{"compound": "the gas-phase dissociative ionization e⁻ + CH2FCHF → CH2FCH⁺ (rearranged) + F + 2 e⁻", "system": "parent molecule: 1,2-difluoroethyl radical", "method": "r2SCAN-D4//ωB97X-D3(BJ)", "remark": "not checked against measurements", "thermodynamic threshold (T = 0 K) [eV]": 12.18}
{"compound": "the gas-phase dissociative ionization e⁻ + ZrOBr → ZrBr + O⁺ + 2 e⁻", "method": "r2SCAN-D4//ωB97X-D3(BJ)", "remark": "not checked against measurements; a ground state's spin is unsure", "thermodynamic threshold (T = 0 K) [eV]": 21.51}
{"compound": "amorphous WO3 with 4.1 OH/nm² (model of the native oxide on W)", "system": "reaction RuCp2 → C10H9Ru* + H* (by C-H scission; RuCp2 = bis(cyclopentadienyl)ruthenium), surface cell area 1.46 nm²", "method": "rev-vdW-DF2//r2SCAN+rVV10", "remark": "r2SCAN+rVV10 missed its lab check on barriers; one patch of a glass that a learned potential made", "barrier height measured from the adsorbed state [eV]": 1.59, "saddle-point energy relative to the isolated reactants [eV]": 0.71}
{"compound": "splitting of surface-bound SiH into hydrogen and silicon adatoms on the (211) face of iridium precovered with 14.6 fluorine atoms per square nanometer", "system": "supercell area of 1.09 nm²", "method": "RPBE//rev-vdW-DF2", "remark": "the layer has a lower arrangement that the search missed; the layer rearranges into a higher form than its reference, and a lower one may exist; a reactant or product has no intact minimum", "ΔETS relative to the clean surface (gas-phase reference for both) [eV]": 2.57}
{"compound": "a free-standing (011) film of 16 cation layers cut from polar orthorhombic (Pca21) ZrO2", "system": "polar axis c, bare, faces named by its polarization as cut", "method": "r2SCAN+rVV10", "remark": "not checked against measurements; the film left that phase as it relaxed, and what it became depends on the search", "average Bader charge per cation in cation layer 13 from the P+ surface [e]": 2.67, "average Bader charge per cation in cation layer 14 from the P+ surface [e]": 2.66, "average Bader charge per cation in cation layer 15 from the P+ surface [e]": 2.64, "average Bader charge per cation in cation layer 16 from the P+ surface [e]": 2.62}
{"compound": "a-SiO2 (4.1 OH/nm²)", "system": "reaction O-H* + Ru(tmm)(CO)3 → O-Ru(CO)3(tmm·H)* (Ru(tmm)(CO)3 = tricarbonyl(trimethylenemethane)ruthenium) at a full inhibitor layer of butanoic acid (bound by nPrCOOH + OH* → C4H7O2* + H2O; 3.4 per nm²), surface cell area 1.45 nm²", "method": "optB88-vdW//r2SCAN+rVV10", "remark": "not checked against measurements; an unconfirmed saddle; one patch of a glass that a learned potential made; the slab has a lower form", "saddle-point energy relative to the isolated reactants [eV]": 0.90, "barrier height measured from the adsorbed state [eV]": 1.83, "transition-state destabilization by the inhibitor (positive if raised), inhibited minus uninhibited surface at their respective best sites [eV]": 1.00}
{"compound": "monoclinic (P21/c) Hf0.5Zr0.5O2 with Gd on 18.8% of the cation sites and compensating vacancies on 4.69% of the O sites", "system": "stress-free, one quasi-random Hf13Zr13Gd6O61 cell", "method": "r2SCAN+rVV10", "mean net Bader charge of Gd [e]": 2.20, "mean net Bader charge of Hf [e]": 2.72, "mean net Bader charge of Zr [e]": 2.66, "mean net Bader charge of O [e]": -1.36}
{"compound": "(0001) face of ruthenium with 25% of its hcp hollows filled by oxygen in a 2×2 superstructure", "system": "C atom (bonded to N and 2 C; 2.1 Å above the adsorbate-free surface's top heavy atom) of intact adsorbed benzotriazole, adsorption density 0.99 nm⁻²", "method": "r2SCAN ΔSCF on r2SCAN+rVV10 geometries", "remark": "its lab check passed, but had no case like this", "C 1s binding energy (referenced to the Fermi level, calibrated to one measured line) [eV]": 285.37}
{"compound": "perovskite SrTiO3 with 1 La for Sr and 1 Al for Ti in 4 formula units", "system": "lowest arrangement found, (111) film clamped to the lattice of SrRuO3, space group P1, pseudocubic axes a ≤ b ≤ c, single domain at 0 K and fixed strain", "method": "DFT-LDA", "remark": "the same calculation in r2SCAN+rVV10 missed its lab check; functionals disagree on how polar it is; for one orientation of the dopants; the cell is polar, so this may be a frozen ferroelectric's response; omits the quantum motion that keeps real SrTiO3 non-polar", "out-of-plane dielectric constant between fields of ±1 MV/cm": 98.1, "induced polarization along the film normal at E = 1 MV/cm (stiffer bias polarity) [μC/cm2]": 7.43, "out-of-plane energy storage density at 1 MV/cm (stiffer polarity) [J/cm³]": 3.44}
{"compound": "dimer-reconstructed clean (100) surface of germanium, p(2×2) with buckled dimers", "system": "etch step (*Ge)2(*GeF)GeF → (*Ge)2GeF2 + *Ge (F moving from its neighbour; once the site has reacted with 1 F2), 1.28 nm² supercell", "method": "rev-vdW-DF2//r2SCAN+rVV10", "remark": "not checked against measurements", "reaction energy [eV]": 0.99}
{"compound": "bis(1-dimethylamino-2-methyl-2-propoxo)germanium adsorbed on hydroxylated α-Al2O3(0001), with 15.3 bridging OH per nm²", "system": "coverage 0.73 per nm², intact", "method": "HSE06-D3//r2SCAN+rVV10", "remark": "not checked against measurements", "adsorption energy (negative if bound) [eV]": -1.43}
{"compound": "HfBeSi", "space_group": "P63/mmc, #194", "system": "at the r2SCAN equilibrium geometry", "method": "r2SCAN + spin-orbit coupling + Boltzmann transport with a constant mean free path", "remark": "the same calculation in r2SCAN missed its lab check", "295 K Hall concentration (unsigned, from the mean Hall coefficient) [×10²² cm⁻³]": 0.270, "Hall mobility per nm of mean free path at 295 K [cm²/(V s)]": 3.72}
{"compound": "the reaction SiHN(C(CH3)(NCH(CH3)2))(CH(CH3)2)* → SiN(C(CH3)(NCH(CH3)2))(CH(CH3)2)* + H* on Cu(111)", "method": "rev-vdW-DF2", "remark": "not checked against measurements", "reaction energy E_rxn, non-interacting separate adsorbates [eV]": -0.16}
{"compound": "aqueous half-reaction [AsO(OH)3] + 2 e⁻ ⇌ [AsO2(OH)]²⁻ + H2O", "method": "ωB97M-V/SMD//B3LYP-D4 with 12 explicit outer waters plus a DLPNO-CCSD(T) correction found without them", "remark": "the method's mean absolute error on like measurements is 0.09 V", "standard electrode potential relative to the standard hydrogen electrode (SHE) [V]": -0.21}
{"compound": "β-Ga2O3", "system": "N_O, O site surrounded by 3 Ga atoms averaging 1.87 Å away, m_tot(q = +1) = 0 μB, m_tot(q = 0) = 1 μB", "method": "HSE06 hybrid DFT", "remark": "a lower electronic state was found; from an extrapolated curve; such barriers missed their lab check, and real ones can be far lower", "Marcus barrier for electron capture in charge state +1 [eV]": 0.03}
{"compound": "bare (0001)-oriented β-Si3N4 surface", "system": "band of the symmetric C-H stretch of CH3 bonded to C (3 modes per cell) at the reacting site after the step Hf(NEtMe)4 → Hf(NEtMe)3* + NEtMe*, 1.5 nm² surface cell", "method": "rev-vdW-DF2", "remark": "such values missed their lab check in r2SCAN+rVV10; the product may have lower forms", "intensity-weighted ⟨ν̃_harm⟩ [cm^-1]": 2934}
{"compound": "uncovered (111) face of rhodium", "system": "surface Rh atom (bonded to 9 Rh, and to C of the adsorbate; 0.1 Å above the adsorbate-free surface's top heavy atom; one of 4 alike) beside the adsorbed product of the step CoCp(CO)2 → Co(C5H5)(CO)* + CO*, adsorption density 1.01 nm⁻²", "method": "r2SCAN+rVV10", "remark": "the product may have lower forms", "shortest Rh-Rh bond distance [Å]": 2.64, "longest Rh–Rh bond length [Å]": 2.73, "interatomic distance of the Rh-C bond (substrate to adsorbate) [Å]": 2.05}
{"compound": "surface reaction PF2O_ads → PF2_ads + O_ads on single-crystal Mo(110)", "method": "harmonic transition-state theory on r2SCAN+rVV10//rev-vdW-DF2", "remark": "the same calculation in rev-vdW-DF2 missed its lab check on barriers", "log10 of the forward rate coefficient in s⁻¹ at 200 °C": 6.9, "log10 of the forward rate coefficient in s⁻¹ at 300 °C": 8.0, "log10 of the forward rate coefficient in s⁻¹ at 400 °C": 8.8, "log10 of the reverse rate constant in s⁻¹ at 300 °C, per site at unit coverages": 0.0}
{"compound": "Ge-Si bond breaking by OH⁻(aq) in SiGe modeled as a Ge(SiH3)3-SiH3 cluster", "system": "reactants plus 3 explicit H2O, etchant conc. 1 M, direct non-adduct route", "method": "r2SCAN-D4/SMD//B3LYP-D4", "remark": "this method missed its lab check", "complexation free energy at 25 °C (reactant complex minus separated reactants) [kJ mol⁻¹]": 31.9, "ΔG(INT) relative to isolated reactants (bond cleaved, new group on central atom, T = 25 °C) [kJ mol⁻¹]": 123.7, "free energy of the hydrogen-transfer transition state TS2 with respect to the isolated reactants at 25 °C [kJ mol⁻¹]": 119.8, "ΔG of the product complex vs. separated reactants (25 °C) [kJ mol⁻¹]": 41.3}
{"compound": "non-crystalline In–Ga–Zn oxide with [In]:[Ga]:[Zn] = 1:1:2", "system": "Ga atom (neighbours O at 1.85, 1.86 and 1.88 Å; H at 1.70 Å; nearest metal Ga at 3.14 Å; 1.7 Å from the defect) at an O vacancy holding one H (charge +1; as H on metal; the missing O was bonded to 2 Ga and 1 Zn; nearest metals Ga at 1.8 Å, Ga at 2.1 Å, Ga at 3.2 Å, Zn at 3.4 Å and Zn at 3.4 Å)", "method": "r2SCAN meta-GGA", "remark": "such values missed their lab check; a learned potential made the glass; includes a lasting rearrangement of the glass", "⁷¹Ga quadrupolar coupling constant C_Q [MHz]": 16.2, "asymmetry parameter of the nuclear quadrupole interaction": 0.65}
{"compound": "Al3Zr", "space_group": "I4/mmm, #139", "system": "random distribution of interstitial oxygen, D0_23 structure, 2.9 defects per 100 lattice sites, static lattice, orientationally averaged", "method": "PBEsol + Kubo-Greenwood", "remark": "not checked against measurements", "electrical resistivity in the T → 0 limit [μΩ-cm]": 84.2, "residual resistivity per unit defect concentration [μΩ cm per % of sites]": 29}
{"compound": "the gas-phase oxidative addition CuCp + Si2H6 → Cu(SiH3)2Cp", "method": "ωB97M-V//ωB97X-D3(BJ)", "remark": "this method missed its lab check on activation energies", "enthalpy of activation at 298 K (singlet pathway, from separated reactants) [kJ mol⁻¹]": -80.9}
{"compound": "bare TiN(100)", "system": "tetrakis(dimethylamido)molybdenum adsorbed, 1.16 nm² cell", "method": "r2SCAN+rVV10", "remark": "crowded by its periodic images", "Δμz of the cell on adsorption, with z along the outward normal and positive meaning positive end outward [e Å]": -0.11, "ΔΦ_ads [eV]": 0.13, "ZPE correction to E_ads [eV]": 0.11, "harmonic ΔS of adsorption at 250 °C and 1 bar [J/(mol K)]": -276}
{"compound": "rutile-structured TiO2 with Ti-site Hf substitution (2 in 8 f.u.)", "system": "single SQS, zero stress, space group P1, ideal rutile axes with a ≤ b", "method": "PBEsol on r2SCAN+rVV10 geometries", "remark": "not checked against measurements", "avg. Ti Born effective charge (BEC, aa component) [e]": 5.92, "average Born effective charge of Ti along the b axis [e]": 5.92, "⟨Z*cc⟩ of Ti [e]": 7.14, "avg. Hf Born effective charge (BEC, aa component) [e]": 5.69, "average Born effective charge of Hf along the b axis [e]": 5.68, "⟨Z*cc⟩ of Hf [e]": 7.13}
{"compound": "MoO3 etching by aqueous HF2⁻ plus NH4⁺ (cluster MoO2(OH)-OMoO2OH, Mo-O bond broken)", "system": "route starting with metal binding of the new group, in 1 M pre-associated etchant with 3 extra explicit solvent waters", "method": "ωB97M-V/C-PCM//B3LYP-D4", "remark": "this method missed its lab check; in ωB97M-V/SMD it lies below a neighboring minimum, so is no barrier from that side; includes the metal's uptake of water; the metal may hold too few waters; forms with a further bridge, which can be much lower, were left out", "free energy of the second transition state (Mo–O bond breaking and 2 hydrogen transfers) with respect to the isolated reactants at 25 °C [kJ mol⁻¹]": 5.0}
{"compound": "polycrystalline θ-CuAl2 interconnect line with a 1 nm nonconducting liner", "system": "trench twice as deep as wide, 295 K, diffuse walls, no grain boundaries", "method": "PBEsol + a Boltzmann-Landauer line model", "remark": "not checked against measurements; some of the line model's inputs missed their lab checks", "normalized line resistance R/L for a 12 nm trench width [Ω/μm]": 450}
{"compound": "4H-SiC", "space_group": "P63mc", "system": "La on Si's site, on the 2a site with 4 C neighbours at a mean 1.88 Å", "method": "r2SCAN meta-GGA", "remark": "the spin is unsure", "number of unpaired electrons in the +2 charge state": 3, "number of unpaired electrons in the 0 charge state": 1, "number of unpaired electrons in the -1 charge state": 0.0, "La local moment for q = +2 (PAW sphere) [Bohr magnetons]": 0.37, "La local moment for q = 0 (PAW sphere) [Bohr magnetons]": 0.13}
{"compound": "an isolated pair of neutral Sr and Te atoms", "system": "lowest electronic state found, relative to the separate atoms", "method": "scalar-relativistic PBE0", "remark": "not checked against measurements", "two-body interaction energy at 0.3 Å separation [eV]": 11497.7, "two-body interaction energy at 0.35 Å separation [eV]": 7885.2, "two-body interaction energy at 0.4 Å separation [eV]": 5435.8, "two-body interaction energy at 0.45 Å separation [eV]": 3866.0, "two-body interaction energy at 0.5 Å separation [eV]": 2852.2, "two-body interaction energy at 0.6 Å separation [eV]": 1659.8}
{"compound": "an extra Cu atom in amorphous Ta50N32O18", "system": "relaxed from the largest voids, mean over sites", "method": "r2SCAN meta-GGA", "remark": "not checked against measurements; a learned potential made the glass; the glass settled further at some sites", "formation energy in the Cu-rich limit (bulk Cu reference) [eV]": 1.06}
{"compound": "non-crystalline In–Ga–Zn oxide with [In]:[Ga]:[Zn] = 1:1:4", "system": "O atom (neighbours Ga at 1.87 Å (which has 5 O), Zn at 2.00 Å (4 O), Zn at 2.04 Å (5 O), In at 2.32 Å (6 O)), non-defective cell, melt-quench realization 1, spectrum broadened by 1 eV, photon energies calibrated using the experimental ZnO peak", "method": "r2SCAN with half a core hole", "remark": "such values missed their lab check; a learned potential made the glass", "O K-edge absorption onset at a cross section of 0.25 Mb [eV]": 531.84, "center of gravity of the O K-edge absorption from 528 to 548 eV [eV]": 539.15, "energy of the 1st of 3 peaks in the oxygen K-edge X-ray absorption spectrum [eV]": 534.1, "energy of the 2nd of 3 peaks in the O K-edge XANES [eV]": 536.9, "O K-edge XANES peak position (peak 3 of 3) [eV]": 539.8}
{"compound": "bare Ru(0001) vs. a-HfO2 (6.7 OH/nm²)", "system": "initial uptake of bis(ethylcyclopentadienyl)ruthenium after the inhibitor butylphosphonic acid (100 Pa; a layer with a one-molecule gap in each cell wherever it stays), 10 Pa precursor partial pressure", "method": "transition-state theory on optB88-vdW//r2SCAN+rVV10 (no better than guessing on published processes)", "remark": "r2SCAN+rVV10 missed its lab check on sticking probabilities; first steps on ideal surfaces, not a film's selectivity; one patch of a glass that a learned potential made; the limits are for a further step that takes 1 s or no time; this approach missed its lab check on selectivity; uptake on HfO2 is rough; uptake on Ru(0001) is rough", "lower limit of the common logarithm of the Ru(0001)-to-HfO2 uptake-rate ratio at 250 °C": -15.8, "maximum log10 ratio of uptake rates, Ru(0001) over HfO2, at 250 °C (upper bound)": -5.7}
{"compound": "solid W(C8H10NO)2O2 (C8H10NO has SMILES CC(C)([O-])c1ccccn1)", "system": "molecular crystal, space group Pbca, 8 formula units per primitive cell", "method": "rev-vdW-DF2", "remark": "this method missed its lab check on differences between like compounds; this functional's sublimation energies depend on the pseudopotentials", "static energy of sublimation ΔE_sub, phonons and molecular vibrations excluded [kJ mol⁻¹]": 173.8, "estimated sublimation enthalpy ΔH_sub at 298 K (static ΔE_sub − 2RT) [kJ mol⁻¹]": 168.9, "E(unrelaxed isolated molecule) − E(crystal per molecule) [kJ mol⁻¹]": 184.9, "molecular relaxation energy (gas-phase minimum minus isolated molecule at its crystal geometry) [kJ mol⁻¹]": -11.1}